Simulation summary

| formula | symmetry | case | theory | remark | electron effective mass [electron masses] |
|---|---|---|---|---|---|
| MgO6Ta2 | Cmmm | - | GGA-PBEsol | - | 0.91 |
| IInSe | P3m1 | - | HSE06+D3 | - | 0.45 |
| α-OPb | P4/nmm | +4.5% shear strain between [100] and [001] | rVV10 | - | 0.31 |
| Cd2SSe5Zn4 | Cm | - | r²SCAN | - | 0.12 |
| C6H10Se6 | C2 | at 6 GPa | rVV10 | - | 1.10 |
| C7H7NO2S4 | P2_1/c | - | r2SCAN+D3(BJ) | doubtful | 3.60 |
| F3FeH6O3 | R3m | - | GGA-PBEsol | not the ground state; doubtful | 8.06 |
| C8H12O4 | P-1 | - | vdW-DF-cx | doubtful | 5.71 |
| Br2IPbRb | Cmc2_1 | - | AM05 | - | 0.47 |
| Cl2HK | P2_1/m | - | r2SCAN+rVV10 | - | 0.46 |
| C4H4N6S2 | C2/c | at 4 GPa | HLE16 | doubtful | 5.42 |
| MgCdSnPbS4 | I-4 | - | LMBJ | - | 0.63 |